Simulation summary

| crystal | space group | method | calculated electronic band gap [eV] |
|---|---|---|---|
| Ag1 Cu1 Sn1 Ti1 | No. 216 | SCAN | 0.00 |